DFT results

the reaction Ir(cyclo[C(CH2CH2)CHCHCHCH])(chd)* → Ir(chd)* + cyclo[C(CH2CH2)CHCHCHCH]* on Ir(100), chd: 1,3-cyclohexadiene / RPBE//rev-vdW-DF2 (remark: this method puts whole depositions too far uphill; an adsorbate's ring lies on the surface, and has nearly left its metal) / reaction energy (each species adsorbed separately): -1.14 eV
4H-SiC [P63mc], (Cl_C–Mg_Si) defect complex, most favourable atomic arrangement for each defect charge / HSE06 hybrid DFT (remark: not checked against measurements) / change in formation energy at a hydrostatic volume change of -1.5% (charge 0): 367 meV / change in formation energy at a hydrostatic volume change of +1.5% (charge 0): -363 meV / change in formation energy at -2% biaxial strain in the (001) plane (charge 0): 848 meV / change in formation energy at +2% biaxial strain in the (001) plane (charge 0): -898 meV / change in formation energy at -1% strain under uniaxial stress along [100] in the most favourable orientation (charge 0): 140 meV / change in formation energy at +1% strain under uniaxial stress along [100] in the most favourable orientation (charge 0): -228 meV
Ru(Me-amd)2 adsorbed on Al/Ru-terminated RuAl(110), Me-amd: N,N'-dimethylacetamidinate / rev-vdW-DF2 / shortest bond from adsorbate Ru to surface Al: 2.28 Å / shortest bond from adsorbate Ru to surface Ru: 2.99 Å / shortest bond from adsorbate N to surface Ru: 2.08 Å / shortest bond from adsorbate C to surface Ru: 2.19 Å / longest Ru-N bond length within the adsorbate: 2.12 Å / longest C-N bond length within the adsorbate: 1.47 Å
ordered Ga0.125Al0.875N [Cm], point defect Ce_Ga, chemically ordered alloy, elemental reservoirs (Δμi = 0 for all species) / r2SCAN with HSE06 band edges (remark: not checked against measurements) / formation energy with Fermi level in mid gap: 0.94 eV / most stable charge with Fermi level in mid gap: 1 e
N3≡Ga• + SH near the polar-face SiO2/Al0.25Ga0.75N interface, 0.6 Å from interface 1 on the Al0.25Ga0.75N side, metal-face Al0.25Ga0.75N(0001) in contact with SiO2 / r2SCAN meta-GGA (remark: one site in one model; the site was built around H, so may be tight; a lower structure may be missing; the passivant also bonds to other atoms; the passivant doesn't stay bonded at the defect; the defect moves or rebonds away from this site; not checked against measurements) / binding energy (positive if bound) relative to a free SH radical (Fermi level at the VBM of Al0.25Ga0.75N): 1.52 eV
the reaction Ti(N(CH3)2)2Cl2* + SiH3* → Ti(N(CH3)2)2Cl* + SiH3Cl* on Si-terminated C49-TiSi2(021) (axes a < c < b) / RPBE//rev-vdW-DF2 / activation barrier from the separately adsorbed reactants: 1.13 eV
TiF4/F-covered γ-TiAl(110) (Al-terminated, 17.5 F/nm²), slab cell with a surface area of 1.37 nm² / rev-vdW-DF2 (remark: the surface itself rearranges; the layer rearranges into a lower form than its reference; an adsorbed state may be short-lived; the layer has a lower arrangement that the search missed; the search may have missed a lower arrangement of the layer; may include a further rebuilding of the surface) / longest Ti-F bond length within the adsorbate: 1.77 Å
Al3 Ta1 [I4/mmm], D0₂₂ structure, uniaxial strain normal to (100), lateral dimensions fixed / r2SCAN meta-GGA (remark: past the first instability in r2SCAN) / stiffness of the softest long-wavelength acoustic wave (at 18% tensile strain): 1.6 GPa / stiffness of the softest long-wavelength acoustic wave (at 21% tensile strain): -6.0 GPa
gallium zinc oxide (amorphous, 1 Ga per 5 Zn), Ga atom (with a share of the trapped electrons; neighbours O at 1.88, 1.90 and 1.91 Å; nearest metal Ga at 2.55 Å; 1.47 Å from the defect) at an O vacancy (charge 0; the missing O was bonded to 2 Ga and 1 Zn; nearest metals Ga at 1.5 Å, Ga at 1.5 Å, Zn at 2.1 Å, Zn at 3.0 Å and Zn at 3.4 Å) / r2SCAN meta-GGA (remark: such values missed their lab check; a learned potential made the glass) / quadrupole coupling C_Q of ⁷¹Ga: -13.6 MHz / field-gradient asymmetry η: 0.78
an N vacancy near the interface of Si3N4 on GaN(1-100), 1.6 Å into the GaN from interface 2, at a site bonded to 4 Ga / HSE06 hybrid DFT (remark: one site in one model; not converged with the cell's size; this method missed its lab check) / transition level above valence band of GaN (+3/+1): 0.78 eV / transition level below conduction band of GaN (+3/+1): 2.43 eV / transition level above valence band of amorphous Si3N4 (+3/+1): -0.22 eV / transition level below conduction band of amorphous Si3N4 (+3/+1): 4.67 eV
(Y, P) co-doped anatase TiO2 (1 Y_Ti + 1 P_Ti in 16 f.u.), lowest-energy arrangement found, stress-free, space group Pm, axes of the ideal anatase cell with a ≤ b, single domain at 0 K, clamped strain / r2SCAN+rVV10 with PBEsol's Born charges and ε∞ (remark: this method missed its lab check; the cell is polar, so this may be a frozen ferroelectric's response) / lowest principal static permittivity: 23.0 / middle principal static permittivity: 52.2 / highest principal static permittivity: 90.3
S segregated at the Σ5 (210)[001] symmetric tilt grain boundary in fcc Au, areal solute density 1/0.76 nm⁻² / RPBE (remark: only its sign in r2SCAN was checked against measurements) / Rice-Wang change in the work of separation per solute atom (negative if embrittling) (solute left where the cleavage finds it): -1.13 eV